Computed values

r2SCAN+rVV10 predicts that the W (110)/corundum-type In2O3 (11−20) interface has a spacing of 1.18 Å.
r2SCAN+rVV10 gives tetragonal CuGaSe2 (110) covered by cubic Si (110) a valence offset (film less substrate) of -0.08 eV.
dielectric-dependent PBE0 predicts that amorphous Ge0.7B0.3O1.85 on Si (remark: a learned potential made the glass; this method failed its lab check) has a theoretical insulator gap of 7.677 eV.
r2SCAN+rVV10 with HSE06 band edges predicts that α-CaF2 (110) covered by half-Heusler TaRuSb (110) has a valence offset (film less substrate) of 6.41 eV and a conduction offset (film less substrate) of -1.84 eV.
r2SCAN+rVV10 with HSE06 band edges predicts that cubic CaS (100) covered by cation-ordered rock-salt Li3NbO4 (100) has a valence offset (film less substrate) of -2.05 eV and a conduction offset (film less substrate) of 0.04 eV.
r2SCAN with HSE06 band edges predicts that crystalline AgW deposited on a-ZrO2, with 7 O/nm² at the interface (remark: a learned potential made the glass; doubtful) has a hole barrier of 3.179 eV.
r2SCAN+rVV10 predicts that the Sn (100)/HfSi2 (111) interface has a work of separation of 1.34 J/m², a work of adhesion (at most twice the metal's surface energy) of 1.19 J/m², a contact angle of 0 degrees and a spacing of 2.09 Å.
r2SCAN with HSE06 band edges gives an YIr/diamond (110) Schottky contact (remark: this method failed its lab check) an electron barrier of 4.19 eV and a hole barrier of 1.11 eV.
r2SCAN with HSE06 band edges predicts that CuZn on 6H-SiC(000-1) (remark: this method failed its lab check) has an electron barrier of 2.58 eV and a hole barrier of 0.33 eV.
r2SCAN+rVV10 with HSE06 band edges gives tetragonal LaOCl (001) covered by α-SrBr2 (001) a valence offset (film less substrate) of 0.81 eV and a conduction offset (film less substrate) of 0.71 eV.
r2SCAN+rVV10 with HSE06 band edges predicts that cubic Si (110) covered by orthorhombic AgCuS (010) has a valence offset (film less substrate) of -0.29 eV and a conduction offset (film less substrate) of -0.27 eV.
r2SCAN with hybrid band edges gives the a-ZrO1.45N0.36/single-layer WSe2 interface (remark: a learned potential made the glass; this method failed its lab check) an electron barrier of 0.966 eV and a hole barrier of 1.41 eV.
r2SCAN with HSE06 band edges gives a TiSi2/AlGaN2 (000-1) Schottky contact (remark: this method failed its lab check) an electron barrier of 1.34 eV and a hole barrier of 2.84 eV.
r2SCAN+rVV10 gives cubic BaF2 (110) on a hexagonal Ru (10-10) substrate (remark: this method missed its lab check) a static permittivity of the film along the normal of 7.41.
HSE06+SOC gives ZnSe/Ge1−xSnx (x = 0.0625) (substrate: Ge(110)) (remark: this method failed a lab check: barrier for electrons) an electron barrier from the first layer into the second of -0.137 eV.
r2SCAN+rVV10 gives B1 MgO (100) on an orthorhombic FeSe2 (101) substrate a work of separation of 0.44 J/m², a shortest distance across of 2.98 Å and an interface dipole of -0.19 eV.